DFT results

Crystal, Case, Functional, Remark, Result
amorphous In-Zn oxide (In:Zn = 1:1), "O atom (bonded to 4 In; 3.45 Å from the defect) at interstitial H (charge -1; as a hydroxyl; nearest metals Zn at 2.5 Å, Zn at 2.7 Å, In at 2.8 Å, In at 2.8 Å and In at 3.0 Å)", LAK on r2SCAN geometries, "such values missed their lab check; a learned potential made the glass; it may ionize in a larger cell; metals trap two of the electrons, and in HSE06 such forms are almost never as stable as charge +1", quadrupole coupling C_Q of ¹⁷O -1.94 MHz
Ga-Zn-O in the amorphous phase (Ga:Zn at. ratio 1:1), "O atom (bonded to 1 Ga and 2 Zn; 3.38 Å from the defect) at an O vacancy (charge +2; the missing O was bonded to 4 Zn; nearest metals Zn at 1.8 Å, Zn at 2.1 Å, Zn at 2.4 Å, Zn at 2.5 Å and Ga at 3.0 Å)", LAK on r2SCAN geometries, such values missed their lab check; a learned potential made the glass, quadrupole coupling C_Q of ¹⁷O 5.07 MHz
In-Zn-O in the amorphous phase (In:Zn at. ratio 2:1), "O atom (neighbours In at 2.04 Å (which has 4 O), In at 2.11 Å (5 O), In at 2.30 Å (5 O), In at 2.35 Å (6 O); 2.62 Å from the defect) at an O vacancy holding one H (charge +1; as H on metal; the missing O was bonded to 3 In and 1 Zn; nearest metals In at 1.9 Å, In at 2.3 Å, In at 2.3 Å, Zn at 2.7 Å and In at 3.3 Å)", HSE06 on r2SCAN geometries, such values missed their lab check; a learned potential made the glass, quadrupole coupling C_Q of ¹⁷O -1.91 MHz; field-gradient asymmetry η 0.68
amorphous indium gallium zinc oxide with an atomic ratio of In:Ga:Zn = 1:3:6, "O atom (bonded to 1 Ga and 3 Zn; 3.25 Å from the defect) at interstitial H (charge -1; as a hydroxyl; nearest metals Ga at 2.5 Å, Zn at 2.7 Å, Ga at 2.8 Å, Zn at 2.9 Å and In at 2.9 Å)", HSE06 on r2SCAN geometries, "such values missed their lab check; a learned potential made the glass; metals trap two of the electrons, and in HSE06 such forms are almost never as stable as charge +1; includes a lasting rearrangement of the glass", quadrupole coupling C_Q of ¹⁷O -2.96 MHz
amorphous In-Zn oxide (In:Zn = 1:2), "O atom (bonded to 2 In and 2 Zn; 3.42 Å from the defect) at an O vacancy holding two H (charge 0; as two H on metals; the missing O was bonded to 2 In and 1 Zn; nearest metals Zn at 1.8 Å, In at 1.9 Å, In at 2.4 Å, In at 3.1 Å and Zn at 3.6 Å)", HSE06 on r2SCAN geometries, such values missed their lab check; a learned potential made the glass, quadrupole coupling C_Q of ¹⁷O 1.61 MHz
In-Ga-O in the amorphous phase (In:Ga at. ratio 3:1), "O atom (bonded to 4 In; 2.60 Å from the defect) at an O vacancy with one H 3.2 Å away (charge -1; as H on metal; the missing O was bonded to 4 In; the metals nearest to the vacant site are In at 1.8 Å, In at 1.8 Å, In at 2.4 Å, In at 3.8 Å and In at 3.8 Å)", r2SCAN, "such values missed their lab check; a learned potential made the glass; metals trap two of the electrons, and in HSE06 such forms are almost never as stable as charge +1", quadrupole coupling C_Q of ¹⁷O -1.66 MHz; field-gradient asymmetry η 0.40
a-InGaZnO₄ (cooling rate 270 K/ps), "O atom (bonded to 2 Ga and 2 Zn; 3.54 Å from the defect) at an O vacancy with one H 3.0 Å away (charge -1; as H on metal; the missing O was bonded to 1 In, 1 Ga and 1 Zn; the metals nearest to the vacant site are Zn at 1.6 Å, In at 2.0 Å, Ga at 2.5 Å, Zn at 3.1 Å and Zn at 3.5 Å)", r2SCAN, "such values missed their lab check; a learned potential made the glass; it may ionize in a larger cell; metals trap two of the electrons, and in HSE06 such forms are almost never as stable as charge +1; includes a lasting rearrangement of the glass", quadrupole coupling C_Q of ¹⁷O -2.47 MHz; field-gradient asymmetry η 0.86
amorphous indium gallium zinc oxide with an atomic ratio of In:Ga:Zn = 1:3:2, "O atom (neighbours Zn at 1.84 Å (which has 4 O), Ga at 1.96 Å (4 O), In at 2.11 Å (5 O), Zn at 2.16 Å (5 O); 2.35 Å from the defect) at interstitial H (charge -1; as H on metal; nearest metals Ga at 1.8 Å, In at 2.1 Å, Ga at 2.5 Å, Zn at 2.6 Å and Ga at 2.6 Å)", HSE06 on r2SCAN geometries, such values missed their lab check; a learned potential made the glass; usually not the lowest form at this charge, quadrupole coupling C_Q of ¹⁷O 2.63 MHz; field-gradient asymmetry η 0.48
amorphous indium gallium zinc oxide with an atomic ratio of In:Ga:Zn = 3:2:1, "O atom (bonded to 2 In and 1 Ga; 2.99 Å from the defect) at an O vacancy holding one H (charge -1; as H on metal; the missing O was bonded to 1 In, 1 Ga and 2 Zn; nearest metals Ga at 1.8 Å, Zn at 2.1 Å, In at 2.4 Å, Zn at 2.7 Å and Ga at 3.2 Å)", r2SCAN, "such values missed their lab check; a learned potential made the glass; it may ionize in a larger cell; metals trap two of the electrons, and in HSE06 such forms are almost never as stable as charge +1", quadrupole coupling C_Q of ¹⁷O 4.81 MHz; field-gradient asymmetry η 0.47
In-Zn-O in the amorphous phase (In:Zn at. ratio 5:1), "O atom (bonded to 3 In at 2.03 to 2.15 Å), defect-free, quenched sample 3", HSE06 on r2SCAN geometries, such values missed their lab check; a learned potential made the glass, quadrupole coupling C_Q of ¹⁷O 5.56 MHz
Ga-Zn-O in the amorphous phase (Ga:Zn at. ratio 2:1), "O atom (bonded to 2 Ga and 1 Zn; 2.98 Å from the defect) at an O vacancy holding one H (charge +1; as H on metal; the missing O was bonded to 2 Ga and 1 Zn; nearest metals Ga at 1.6 Å, Zn at 2.4 Å, Ga at 2.4 Å, Ga at 3.1 Å and Ga at 3.1 Å)", r2SCAN, such values missed their lab check; a learned potential made the glass, quadrupole coupling C_Q of ¹⁷O 4.96 MHz; field-gradient asymmetry η 0.59
amorphous indium gallium zinc oxide with an atomic ratio of In:Ga:Zn = 4:1:1, "O atom (bonded to 2 In and 1 Ga at 1.85 to 2.19 Å), defect-free, quenched sample 6", HSE06 on r2SCAN geometries, such values missed their lab check; a learned potential made the glass, quadrupole coupling C_Q of ¹⁷O 3.87 MHz
amorphous indium gallium zinc oxide with an atomic ratio of In:Ga:Zn = 3:1:1, "O atom (bonded to 3 In and 1 Zn; 3.66 Å from the defect) at an O vacancy holding one H (charge -1; as H on metal; the missing O was bonded to 2 In and 2 Zn; nearest metals Zn at 1.9 Å, In at 2.2 Å, In at 2.3 Å, Zn at 2.3 Å and Zn at 3.0 Å)", HSE06 on r2SCAN geometries, "such values missed their lab check; a learned potential made the glass; it may ionize in a larger cell; metals trap two of the electrons, and in HSE06 such forms are almost never as stable as charge +1; the sign means little, as η is near 1", quadrupole coupling C_Q of ¹⁷O -2.04 MHz
amorphous indium gallium zinc oxide with an atomic ratio of In:Ga:Zn = 2:3:1, "O atom (bonded to 2 In and 1 Zn; 2.28 Å from the defect) at an O vacancy holding one H (charge -1; as H on metal; the missing O was bonded to 2 In and 1 Ga; nearest metals In at 1.6 Å, Ga at 2.4 Å, In at 2.4 Å, Ga at 2.8 Å and Zn at 3.1 Å)", LAK on r2SCAN geometries, "such values missed their lab check; a learned potential made the glass; metals trap two of the electrons, and in HSE06 such forms are almost never as stable as charge +1", quadrupole coupling C_Q of ¹⁷O 2.92 MHz
non-crystalline Ga₂O₃, "O atom (bonded to 3 Ga at 1.83 to 1.98 Å), defect-free, quenched sample 7", r2SCAN, such values missed their lab check; a learned potential made the glass, quadrupole coupling C_Q of ¹⁷O 4.82 MHz; field-gradient asymmetry η 0.47
amorphous Ga-Zn oxide (Ga:Zn = 1:5), "O atom (bonded to 1 Ga and 3 Zn; 2.70 Å from the defect) at interstitial H (charge -1; as a hydroxyl; nearest metals Zn at 2.4 Å, Zn at 2.5 Å, Zn at 2.5 Å, Zn at 2.6 Å and Ga at 2.8 Å)", LAK on r2SCAN geometries, "such values missed their lab check; a learned potential made the glass; metals trap two of the electrons, and in HSE06 such forms are almost never as stable as charge +1; includes a lasting rearrangement of the glass", quadrupole coupling C_Q of ¹⁷O 3.09 MHz